Calculated properties

MACE-MPA-0 (machine-learned potential) predicts that a neutral Ti vacancy defect in TiCa$_{2}$O$_{4}$ [Fddd, orthorhombic] (28 atoms per supercell, pure elements as reference) has a ΔE$_{f}$ of 14.64 eV.
PET-OMat-S (machine-learned potential) predicts that neutral antisite I on the Br sublattice in ordered AuBr$_{0.5}$I$_{0.5}$ [Cmme, orthorhombic] (32 atoms per supercell, pure elements as reference) (remark: doubtful: it includes the strain energy of another functional's geometry) has a ΔE$_{f}$ of 0.21 eV.
SevenNet-0 (machine-learned potential) gives a neutral Y-on-Ir antisite in MgYIr4 [F-43m] (24-atom cell, from the pure elements) a ΔE$_{f}$ of 0.62 eV.
rev-vdW-DF2 predicts that a neutral interstitial N atom in Al$_{12}$Mo$_{2}$NbTi [I4/mmm, tetragonal] (32 atoms per supercell, pure elements as reference) (remark: doubtful: it includes the strain energy of another functional's geometry) has a ΔE$_{f}$ of -0.10 eV.
SevenNet-l3i5 (machine-learned potential) predicts that a neutral Ti vacancy defect (16-fold site) in Al$_{7}$Ti$_{6}$ [R-3m, rhombohedral] (Ti-rich case, periodic cell with 52 atoms) has a ΔE$_{f}$ of 2.17 eV.
MACE-MPA-0 (machine-learned potential) predicts that a neutral Hf-on-V antisite in HfVS4 [P-3m1] (36-atom cell, from the pure elements) (remark: doubtful: it includes the strain energy of another functional's geometry) has a ΔE$_{f}$ of -2.64 eV.
WC gives neutral antisite Ge on the Sr sublattice in SrGeN$_{2}$ [I-42d, tetragonal] (32 atoms per supercell, pure elements as reference) (remark: doubtful: it includes the strain energy of another functional's geometry) a ΔE$_{f}$ of 4.09 eV.
r²SCAN+rVV10 gives a neutral interstitial H atom in RhIr$_{2}$Cr [Amm2, orthorhombic] (32 atoms per supercell, pure elements as reference) (remark: doubtful: it includes the strain energy of another functional's geometry) a ΔE$_{f}$ of 0.34 eV.
HSE06 gives a neutral O interstitial in In2Al5AsSb6 [Imm2] (28-atom cell, from the pure elements) a ΔE$_{f}$ of -1.82 eV.
rev-vdW-DF2 predicts that a neutral Pt vacancy (12-fold site) in Sc2Pt3CuSi4 [P-4m2] (40-atom cell, from the pure elements) (remark: doubtful: it includes the strain energy of another functional's geometry) has a ΔE$_{f}$ of 2.35 eV.
r2SCAN predicts that neutral antisite Au on the S sublattice in CoAuS$_{2}$ [P2/c, monoclinic] (32 atoms per supercell, pure elements as reference) has a ΔE$_{f}$ of 2.23 eV.
HSE06 gives a neutral Al interstitial in Al$_{4}$Pd$_{2}$RuLa [R-3m, rhombohedral] (32 atoms per supercell, pure elements as reference) (remark: doubtful: it includes the strain energy of another functional's geometry) a ΔE$_{f}$ of 0.76 eV.
PET-OMat-S (machine-learned potential) gives a neutral Rh vacancy defect in GaRhV$_{6}$ [Pm-3, cubic] (32 atoms per supercell, pure elements as reference) a ΔE$_{f}$ of 4.03 eV.
r2SCAN predicts that neutral antisite Ga on the Y sublattice in GaCu$_{2}$Y$_{2}$ [C2/m, monoclinic] (35 atoms per supercell, pure elements as reference) has a ΔE$_{f}$ of 0.46 eV.
PBEsol predicts that neutral antisite Mn on the Co sublattice in CoMnV$_{6}$ [P4/mmm, tetragonal] (32 atoms per supercell, pure elements as reference) has a ΔE$_{f}$ of -0.19 eV.
r2SCAN gives a neutral Ir vacancy defect (next to 12 Ir) in Ir$_{7}$W [Fm-3m, cubic] (Ir-rich case, periodic cell with 32 atoms) (remark: doubtful) a ΔE$_{f}$ of 1.85 eV.
MACE-MPA-0 (machine-learned potential) gives a neutral Zn vacancy defect (5-fold site) in Zn$_{5}$Y$_{2}$Si [P2$_{1}$/m, monoclinic] (32 atoms per supercell, pure elements as reference) a ΔE$_{f}$ of 1.22 eV.
PET-OMat-S (machine-learned potential) predicts that a neutral La vacancy defect in GaLaSe$_{2}$ [C2, monoclinic] (32 atoms per supercell, pure elements as reference) has a ΔE$_{f}$ of 4.96 eV.
PET-OMat-S (machine-learned potential) predicts that a neutral As vacancy defect (site 1 of 3) in La$_{4}$As$_{3}$Se [P2/c, monoclinic] (32 atoms per supercell, pure elements as reference) has a ΔE$_{f}$ of 3.76 eV.
HSE06 gives a neutral Ni-on-V antisite in LaVNiP2 [I-4m2] (25-atom cell, from the pure elements) (remark: doubtful: it includes the strain energy of another functional's geometry) a ΔE$_{f}$ of 0.91 eV.
PET-OMAD-S (machine-learned potential) predicts that a neutral Ga vacancy defect (site 3 of 4) in Ga$_{5}$CuTe$_{8}$ [C2, monoclinic] (42 atoms per supercell, pure elements as reference) has a ΔE$_{f}$ of 1.49 eV.
LDA predicts that a neutral As vacancy defect (site 1 of 3) in ordered In$_{0.6}$Al$_{0.4}$As [C2/m, monoclinic] (30 atoms per supercell, pure elements as reference) (remark: doubtful: it includes the strain energy of another functional's geometry) has a ΔE$_{f}$ of 0.25 eV.
PBEsol predicts that a neutral interstitial Li atom in Bi$_{4}$Ga$_{4}$CdS [Cm, monoclinic] (30 atoms per supercell, pure elements as reference) has a ΔE$_{f}$ of -0.63 eV.
PBEsol+D3 predicts that a neutral Al interstitial in Al6PAs5 [P-4m2] (48-atom cell, from the pure elements) (remark: doubtful: it includes the strain energy of another functional's geometry) has a ΔE$_{f}$ of 3.52 eV.
rMS-RPBEl predicts that a neutral Sc vacancy defect in AlZrSc$_{2}$C [P4/mmm, tetragonal] (30 atoms per supercell, pure elements as reference) (remark: doubtful: it includes the strain energy of another functional's geometry) has a ΔE$_{f}$ of 3.42 eV.
optB88-vdW gives a neutral In vacancy defect (site 7 of 8) in ordered InTe$_{0.125}$S$_{0.25}$Se$_{0.625}$ [P3m1, trigonal] (48 atoms per supercell, pure elements as reference) (remark: doubtful: it includes the strain energy of another functional's geometry) a ΔE$_{f}$ of 2.66 eV.
PBEsol predicts that a neutral Si vacancy defect (site 1 of 3) in Ge$_{4}$Si$_{3}$ [I-4m2, tetragonal] (Si-rich case, periodic cell with 70 atoms) (remark: doubtful) has a ΔE$_{f}$ of 2.92 eV.
BEEF-vdW gives a neutral Si vacancy defect (next to 3 Hf and 6 Pd) in PdHfSi [P31m, trigonal] (27 atoms per supercell, pure elements as reference) (remark: doubtful: it includes the strain energy of another functional's geometry) a ΔE$_{f}$ of 1.40 eV.
HSE06 gives a neutral Li interstitial in Sn4GeTe5 [C2/m] (30-atom cell, from the pure elements) (remark: doubtful: it includes the strain energy of another functional's geometry) a ΔE$_{f}$ of -0.37 eV.
PBEsol predicts that a neutral Rh vacancy in CuRh2O4 [Fd-3m] (28-atom cell, from the pure elements) (remark: doubtful) has a ΔE$_{f}$ of 0.89 eV.
r²SCAN+rVV10+SOC predicts that a neutral Si vacancy defect (next to 5 Si, 1 V and 4 W) in W$_{4}$VSi$_{10}$ [Fmmm, orthorhombic] (45 atoms per supercell, pure elements as reference) (remark: doubtful: it includes the strain energy of another functional's geometry) has a ΔE$_{f}$ of 2.91 eV.
HSE06 gives a neutral interstitial Cu atom in MgSr$_{2}$S$_{3}$ [P-3m1, trigonal] (24 atoms per supercell, pure elements as reference) (remark: doubtful: it includes the strain energy of another functional's geometry) a ΔE$_{f}$ of 2.99 eV.